Compound  Space group  System  Functional  Result  experimental value
Cd2Mn3O5  I4/mmm  -  DFT (PBEsol)  cell length a 3.234 Å; lattice parameter c 22.52 Å; theoretical density 6.620 g/cm^3; mean NN distance 2.198 Å  -
GeSb2SeTe3  -  isolated sheet  HSE06 hybrid DFT  computed lowest direct bandgap 1.151 eV  -
Ba2ZrTiO6  Amm2  -  DFT (PBEsol)  enthalpy of formation -3.30 eV/atom  -
monoclinic InSe  C2/m  -  PBE+D3(BJ)  computed lowest direct bandgap 1.012 eV  InSe (rhombohedral, R3m): smallest direct gap = 1.35 eV